First-principles data

1. TiSi2(010) [Fddd] deposited on SiC(110) [F-43m]: r²SCAN+rVV10 with HSE06 band edges (remark: this method failed a lab check: a barrier's change between two metals on one substrate) ΦBn 0.308 eV, ΦBp 1.92 eV
2. tetragonal AlGaAs2(100) [zincblende (110)]/NaCl-type LuN(100) interface: r²SCAN+rVV10 ideal work of separation 0.825 J/m^2, shortest interfacial contact distance 1.95 Å, interface dipole 2.11 eV